Computed values

The I_Te defect in monoclinic CoTeBr (space group Cm) (substitution level 1/12) was studied in rVV10, where its net spin moment of the cell equals 1 μB and its largest spin moment on one atom equals 0.581 μB.
The V_Cs× defect (7-fold site) in triclinic Cs2Se2O5 (space group P1) (27-atom supercell) was studied in AM05, where its net spin moment of the cell equals 1 μB and its largest spin moment on one atom equals 0.142 μB.
Within mTASK, the V_K× defect (10-fold site) in tetragonal AuK5O2Te (space group P4/mmm) (36-atom supercell) is found to have a net spin moment of the cell of 1 μB and a largest spin moment on one atom of 0.117 μB.
Within PBEsol, the P_V defect (site 1 of 3) in monoclinic V3Ba2O9 (space group P21) (substitution level 1/6) is found to have a net spin moment of the cell of 2 μB and a largest spin moment on one atom of 0.729 μB.
The As_i× defect in triclinic Al2In2AsSb3 (space group P1) (32-atom supercell) was studied in r2SCAN+D4, where its net spin moment of the cell equals 1 μB and its largest spin moment on one atom equals 0.243 μB.
Within EV93, the P_O defect in tetragonal TiCdNa2O4 (space group I-4) (substitution level 1/16) is found to have a net spin moment of the cell of 1.002 μB and a largest spin moment on one atom of 0.351 μB.
Within r2SCAN, the Pb_Sb defect in trigonal CaCsSbCl6 (space group P312) (x_Pb = 25%) is found to have a net spin moment of the cell of 1 μB and a largest spin moment on one atom of 0.213 μB.
Within r2SCAN+rVV10, Ta substituting for Zn in ZnTe (space group P6422) (1 in 12) is found to have a net spin moment of the cell of 3 μB and a largest spin moment on one atom of 1.776 μB.
Within BEEF-vdW, a neutral Ga vacancy (site 1 of 2) in In5Ga2PSb6 (space group Cm) (42-atom cell) (remark: doubtful) is found to have a net spin moment of the cell of 0.933 μB.
Within mBEEF, In substituting for Nb in palmierite-type Ba3Nb2O8 (space group R-3m) (1 in 4) is found to have a net spin moment of the cell of 2 μB and a largest spin moment on one atom of 0.539 μB.
Within PBEsol, the Rh_Ta defect in M-TaGdO4 (substitution level 1/4) is found to have a net spin moment of the cell of 30 μB and a largest spin moment on one atom of 6.878 μB.
Within r2SCAN, N substituting for O (site 1 of 3) in GeGa2O4 (space group Ama2) (1 in 24) is found to have a net spin moment of the cell of 1 μB and a largest spin moment on one atom of 0.589 μB.
Within r2SCAN+rVV10, the Cu_Sn defect in scrutinyite-type SnO2 (substitution level 1/16) is found to have a net spin moment of the cell of 1 μB and a largest spin moment on one atom of 0.525 μB.
N substituting for O (6-fold site) in La2O3 (space group C2/m) (under -1% of biaxial strain in the (11-20) plane, 1 in 18) was studied in rSCAN (remark: doubtful), where its net spin moment of the cell equals 1 μB.
The V_Cd× defect (next to 1 S and 3 Se) in tetragonal ordered CdS0.2Se0.8 (space group I-4) (30-atom supercell) was studied in HSE06 (remark: doubtful), where its net spin moment of the cell equals 1.997 μB.
The Zr_Ca defect in monoclinic WCaO4 (space group C2/c) (substitution level 1/4) was studied in PBEsol (remark: doubtful: it relaxed to a cell whose proportions differ from the given one's by over 8%), where its net spin moment of the cell equals 1.109 μB and its largest spin moment on one atom equals 0.405 μB.
The Lu_Eu defect (site 2 of 2) in monoclinic Eu2SiS4 (space group P21/m) (x_Lu = 25%) was studied in r2SCAN (remark: doubtful), where its net spin moment of the cell equals 20.62 μB and its largest spin moment on one atom equals 6.884 μB.
Within r2SCAN, the N_O defect (4-fold site) in cubic Fe2Ba3O5Br2 (space group I213) (substitution level 1/10) (remark: not the ground state) is found to have a net spin moment of the cell of 19 μB and a largest spin moment on one atom of 3.781 μB.
The Mn_Sn defect in tetragonal SnSr2O4 (space group P42/ncm) (substitution level 1/4) was studied in PBEsol, where its net spin moment of the cell equals 3 μB and its largest spin moment on one atom equals 2.506 μB.
Within r2SCAN, the Cu_Si defect in thortveitite (Sc2Si2O7) (x_Cu = 16.7%) is found to have a net spin moment of the cell of 2.999 μB and a largest spin moment on one atom of 1.102 μB.
Within PBEsol, Se substituting for S (4-fold site) in BaCe2ZnS5 (space group I4/mcm) (1 in 20) is found to have a net spin moment of the cell of 8 μB and a largest spin moment on one atom of 0.900 μB.
The Ti_V defect in hexagonal VNbNa2S4 (space group P-6m2) (substitution level 1/4) was studied in r2SCAN, where its net spin moment of the cell equals 0.962 μB and its largest spin moment on one atom equals 0.387 μB.
Within PBEsol, the Dy_Y defect in hexagonal Ni3Pt2Y (space group P6/mmm) (substitution level 1/6) (remark: doubtful) is found to have a net spin moment of the cell of 8.154 μB.
Within r2SCAN+rVV10, the Ga_Cd defect in tetragonal Zn2SnCdTe4 (space group I-4) (substitution level 1/4) (remark: doubtful) is found to have a net spin moment of the cell of 0.500 μB and a largest spin moment on one atom of 0.122 μB.